Simulation summary

We ran r²SCAN on Ca2NCl (R-3m) and found that its net magnetic moment is 0.00 μB per atom. When SiOI2 (C2) is calculated with r2SCAN+rVV10, the net magnetic moment is 0.00 μB per atom. When RbHg2 (Imma) is calculated with r²SCAN, the net magnetic moment is 0.00 μB per atom. When CsY2S3 (P-3m1) is calculated with r²SCAN, the net magnetic moment is 0.00 μB per atom. When Zn(OH)Br (P21) is calculated with r2SCAN+rVV10, the net magnetic moment is 0.00 μB per atom. We ran HSE on Li5ZrTaO7 (C2/m) and found that its net magnetic moment is 0.00 μB per atom. When La2RhAs (R-3m) is calculated with r2SCAN+rVV10, the net magnetic moment is 0.00 μB per atom. We ran rev-vdW-DF2 on KBa3F6 (R-3m) and found that its net magnetic moment is 0.00 μB per atom. We ran r²SCAN on Tl2AgCuS2 (Pccm) and found that its net magnetic moment is 0.00 μB per atom. We ran BEEF-vdW on YbCdPb (P-6m2) and found that its net magnetic moment is 0.00 μB per atom. When BaMg2Si2 (I4/mmm) is calculated with r²SCAN, the net magnetic moment is 0.00 μB per atom. When Mg2In (I41/amd) is calculated with GGA-PBEsol, the net magnetic moment is 0.00 μB per atom. We ran r²SCAN on ZrCu2Be3 (P6/mmm) and found that its net magnetic moment is 0.00 μB per atom. We ran r²SCAN on LaScS3 (Pnma) and found that its net magnetic moment is 0.00 μB per atom. We ran GGA-PBEsol on CsP2 (P21/m) and found that its net magnetic moment is 0.00 μB per atom. We ran r²SCAN on Ge2ICl3 (Cm) and found that its net magnetic moment is 0.00 μB per atom. When NaAlGe (P4/nmm) is calculated with r²SCAN, the net magnetic moment is 0.00 μB per atom. We ran r2SCAN+rVV10 on BaTh2Sb4Te2 (I4/mmm) and found that its net magnetic moment is 0.00 μB per atom. We ran r2SCAN+rVV10 on ZrSb (P63/mmc) and found that its net magnetic moment is 0.00 μB per atom. We ran r²SCAN on Sr5Ag2O8 (I4/mmm) and found that its net magnetic moment is 0.00 μB per atom. We ran r²SCAN on KNO2 (Imm2) and found that its net magnetic moment is 0.00 μB per atom. We ran HSE on In3AsTe3 (Pm) and found that its net magnetic moment is 0.00 μB per atom. When MgB2O4 (P21/c) is calculated with r²SCAN, the net magnetic moment is 0.00 μB per atom. We ran GGA-PBEsol on WP (I41md) and found that its net magnetic moment is 0.00 μB per atom. When RePtB (R-3m) is calculated with r²SCAN, the net magnetic moment is 0.00 μB per atom. We ran rev-vdW-DF2 on SiAsBr (P21/m) and found that its net magnetic moment is 0.00 μB per atom. When NdTaO4 (P21/c) is calculated with r²SCAN (remark: 4f moments left out), the net magnetic moment is 0.00 μB per atom. We ran rev-vdW-DF2 on AuTe2Cl (Cmcm) and found that its net magnetic moment is 0.00 μB per atom. When SrMgH2F2 (Cmc21) is calculated with optB86b-vdW, the net magnetic moment is 0.00 μB per atom. When Ba2YAsO6 (Fm-3m) is calculated with GGA-PBEsol, the net magnetic moment is 0.00 μB per atom. We ran r²SCAN on V3IrB4 (I-4m2) and found that its net magnetic moment is 0.00 μB per atom. When BaPb2S3 (Cmcm) is calculated with r2SCAN+rVV10, the net magnetic moment is 0.00 μB per atom.